When Fe<sub>V</sub> in paramontroseite VO<sub>2</sub> (sublattice concentration 1/8) is calculated with r²SCAN+rVV10, the density of electronic states g(E) within roughly 0.4 eV on either side of the Fermi level is 0.450 states/eV per atom, the spin polarisation near the Fermi level is 48.35 %, the total spin moment m<sub>s</sub> of the cell is 10.92 Bohr magnetons and the largest local magnetic moment (spin contribution) is 3.908 Bohr magnetons.
We ran PBEsol+DMFT on Ga<sub>8</sub>RhSe<sub>7</sub> (Pm, No. 6) (dopant pair: middle) and found that its largest long-lived d-shell local moment in the paramagnetic state is 0.117 Bohr magnetons and its largest instantaneous d-shell magnetic moment is 1.149 Bohr magnetons.
We ran DFT-PBEsol on a neutral O interstitial in La3Pd4 (R-3) (28-atom cell, Pd-rich) and found that its ΔE<sub>f</sub> is -3.55 eV.
We ran HSE12 on a (101)-oriented Ta<sub>3</sub>W<sub>4</sub> surface (I4/mmm, No. 139) (film thickness 9.5 Å) (remark: doubtful: it includes the strain energy of another functional's geometry) and found that its surface energy γ is 3.97 J/m2.
When Sc<sub>2</sub>FeCo<sub>3</sub> (R-3m, No. 166) is calculated with BEEF-vdW, the density of electronic states g(E) within roughly 0.4 eV on either side of the Fermi level is 0.977 states/eV per atom, the spin polarisation near the Fermi level is -40.08 % and the largest local magnetic moment (spin contribution) is 2.248 Bohr magnetons.
When V<sub>La</sub><sup>×</sup> in double perovskite LiLa<sub>2</sub>SbO<sub>6</sub> (supercell of 40 atoms) is calculated with WC, the total spin moment m<sub>s</sub> of the cell is 3 Bohr magnetons and the largest local magnetic moment (spin contribution) is 0.562 Bohr magnetons.
When BaTaNO<sub>2</sub> (Imma, No. 74) is calculated with DFT (LDA) (remark: doubtful: it includes the strain energy of another functional's geometry), the ΔE<sub>f</sub> is -2.73 eV/atom.
When a film with its surfaces parallel to the (110) planes of Zr<sub>2</sub>AsN (film thickness ~8 Å, {100}-oriented with respect to the parent cubic axes) is calculated with DFT-PBEsol, the WF is 3.59 eV.
We ran r²SCAN+SOC on V<sub>Se</sub><sup>×</sup> (site 2 of 4) in KLaGeSe<sub>4</sub> (P2<sub>1</sub>, No. 4) (supercell of 28 atoms) and found that its theoretical maximum bandgap in the neighbourhood of the Fermi energy is 1.844 eV and its theoretical gap between the highest occupied and lowest unoccupied levels is 1.844 eV.
When a film with its surfaces parallel to the (110) planes of Zr<sub>4</sub>N (≈11 Å thick, Zr → Ti substitution at the outermost Zr sites) is calculated with DFT-HSE06, the theoretical VBM–CBM gap is 0.00 eV.
When ordered La<sub>4</sub>Si<sub>0.5</sub>Ge<sub>0.5</sub>P<sub>2</sub>Se (P-1, No. 2) is calculated with optPBE-vdW (remark: doubtful: it includes the strain energy of another functional's geometry), the excess enthalpy over a mechanical mixture of P-1 La<sub>4</sub>GeP<sub>2</sub>Se and P-1 La<sub>4</sub>SiP<sub>2</sub>Se is -1.021 meV per atom.
We ran DFT-PBEsol on a (11-20)-oriented IrCo<sub>4</sub>Ni<sub>2</sub> surface (R3m, No. 160) (film thickness 5.1 Å) and found that its net magnetic moment μ is 1.23 μB/atom.
We ran DFT-PBEsol on Sb substituting for Cd in CdSnZn2Te4 (I-4) (1 in 4) and found that its theoretical gap between the highest occupied and lowest unoccupied levels is 0.000 eV.
When La<sub>Ca</sub> in Sr<sub>2</sub>CaCu<sub>2</sub> (P4/mbm, No. 127) (sublattice concentration 1/6) is calculated with N12, the density of electronic states g(E) within roughly 0.4 eV on either side of the Fermi level is 0.826 states/eV per atom.
We ran SevenNet-0+D3(BJ) (machine-learned potential) on Cd substituting for In (site 2 of 6) in In6Se5S (P3m1) (1 in 18) and found that its substitutional energy is 0.63 eV.
We ran r²SCAN+rVV10 on Si substituting for Pt in L12 PtNi3 (Pm-3m) (1 in 8) and found that its density of electronic states g(E) within roughly 0.4 eV on either side of the Fermi level is 1.021 states/eV per atom, its spin polarisation near the Fermi level is -66.26 %, its total spin moment m<sub>s</sub> of the cell is 20.29 Bohr magnetons and its largest local magnetic moment (spin contribution) is 0.852 Bohr magnetons.